Simulation summary

## half-Heusler MgNiSb
HSEsol results
calculated energy band gap: 0.00 eV

## trigonal CsLa5Ge2Te4 (space group P-3m1)
r2SCAN results
incompressibility: 40 GPa

## orthorhombic Li2MgBr4 (lithium magnesium bromide) (space group Fmmm)
r2SCAN+rVV10 results
shear elastic modulus: 18 GPa
modulus of elasticity: 45 GPa

## orthorhombic intermetallic Hf3NiPt2 (space group Cmcm), (010) surface, no spin
r2SCAN results
workfunction: 4.09 eV

## CdZn2Sn3N6 (space group Pna21), (310) surface
r2SCAN+rVV10 results
remark: may be polar
γ_surf: 1.69 J/m^2

## orthorhombic CsCuZrSe3 (cesium copper zirconium selenide) (space group Cmcm)
an optimally tuned hybrid (PBE-based, with a spin-orbit correction) results
calculated band gap indirectness (E_dir − Eg) from the optimally tuned hybrid: 0.00 eV

## monoclinic LiSr2Mg2AlN4 (space group P2_1/c)
HSE06 results
calculated energy band gap: 3.13 eV

## Th5Bi3 (space group P63/mcm), (10-12) surface
r2SCAN+rVV10 results
workfunction: 3.42 eV

## tetragonal Ba13B66 (barium boride) (space group P4/mmm)
r2SCAN+rVV10 results
formation enthalpy: -0.49 eV atom⁻¹

## monoclinic Hf29TiO32N18 (space group Cm)
r2SCAN results
remark: the magnetic order is undecided
largest atomic magnetic moment: 1.17 μ_B
saturation magnetisation μ_0M_s: 0.02 T
magnetic energy difference ΔE = E_other − EFM (lowest-energy other order): 0.0 meV per magnetic atom

## trigonal Hf4Cd3PbN2 (hafnium cadmium lead nitride) (space group P-3m1), (0001) surface, slab: large
RPBE results
remark: relaxed again to a volume 11% larger than its try's
adsorption energy of atomic oxygen at the GGA-RPBE level: 0.94 eV

## MgPS3F (space group R-3)
DD-r2SCANH results
DD-r2SCANH minimum direct gap minus fundamental gap: 0.00 eV

## triclinic Na22Sb7S31 (space group P1)
r2SCAN results
mean atomic volume: 24.7 Å3/atom

## SrVTeO6 (space group P312), (31-41) surface
r2SCAN results
remark: may be polar
γ_surf: 0.58 J/m^2

## cupromolybdite (Cu3Mo2O9), (101) surface
r2SCAN results
IP: 6.67 eV

## monoclinic Sc4V7C9 (scandium vanadium carbide) (space group Cm), (301) surface
r2SCAN results
γ_surf: 1.60 J/m^2